cubic MgSc$_{3}$C in #221
functional: GGA-PBEsol
remark: without LO-TO splitting
top optical phonon: 360 cm-1

orthorhombic SrLuAuSTe$_{2}$ in #63
functional: r²SCAN
hole mass (harmonic mean over directions): 0.294 m_e

hexagonal YHf$_{2}$Al$_{6}$ in #191
functional: r²SCAN
density of states within about 0.2 eV of the Fermi level: 0.311 states/eV per atom

tetragonal Ti$_{5}$Pd in #123
functional: GGA-PBEsol
density of states within about 0.2 eV of the Fermi level: 1.269 states/eV per atom
shear modulus (Hill average): 43.85 GPa
Young's modulus (Hill average): 118.3 GPa
elastic constant C11: 209.0 GPa
elastic constant C12: 61.93 GPa
elastic constant C13: 120.5 GPa